DFT results

Within r2SCAN, an In atom (bonded to 6 O at 2.05 to 2.56 Å) in a-In-Ga-O (cation ratio In:Ga = 2:1) (defect-free, quenched sample 5) (remark: such values missed their lab check, which had only other elements; a learned potential made the glass) is found to have a C_Q (e²qQ/h) of ¹¹⁵In of 248 MHz and an EFG asymmetry parameter η of 0.77.